Calculated properties

Compound, Space group, Case, Theory, Surface energy σ [J/m2], experiment
Zr6K4SbTe11, Pm, "(001) surface, another cut", r²SCAN, 0.43, -
NbTi, Pm-3m, (100) surface, r²SCAN, 1.98, -
LaDySi, Pnma, (101) surface, r²SCAN, 0.98, -
ThO, Fm-3m, (311) surface, r2SCAN+rVV10, 1.60, -
PtBa2, Fm-3m, (331) surface, r2SCAN+rVV10, 0.54, -
CsCl-type TcTi, -, (110) surface, GGA-PBE, 2.45, -
Ag, Fm-3m, (211) surface, r²SCAN, 1.04, Ag (Fm-3m): mean surface energy 1.12 J/m² (polycrystal)
K2BaPo2, P-3m1, (0001) surface, r2SCAN+rVV10, 0.19, -
ThBa2C6, C2/m, (112) surface, r2SCAN+rVV10, 0.61, -
ZnCuS2, P-4m2, (102) surface, r²SCAN, 0.64, -
B1 ZrC, -, (100) surface, r2SCAN+rVV10, 1.97, ZrC (Fm-3m): mean surface energy 0.9 J/m²
NiLaGe, P-6m2, "(11-22) surface, no spin", r²SCAN, 1.12, -
Al4W2Ca, I4/mmm, (101) surface, r²SCAN, 1.76, -
Ni2CsP2, I4/mmm, "(001) surface, no spin", GGA-PBE, 0.26, -
NiSrSi2, Cmcm, "(130) surface, no spin", r²SCAN, 1.01, -
SrRu2Ge2, I4/mmm, (001) surface, r²SCAN, 1.02, -
ZrCaO3, R-3, (10-14) surface, r2SCAN+rVV10, 1.24, -
half-Heusler MgCuBi, F-43m, (100) surface, r²SCAN, 0.75, -
Pd3K2As, R-3m, (01-12) surface, r²SCAN, 0.62, -
Ba3NiGa, P-6m2, "(0001) surface, no spin", r2SCAN+rVV10, 0.35, -
HfZn2S4, P-3m1, (10-11) surface, r2SCAN+rVV10, 0.53, -
LuOCl, R-3m, (0001) surface, r2SCAN+rVV10, 0.11, -
CsCl-type AlIr, -, (211) surface, r²SCAN, 2.34, -
TaO5As, P4/n, (001) surface, r²SCAN, 0.62, -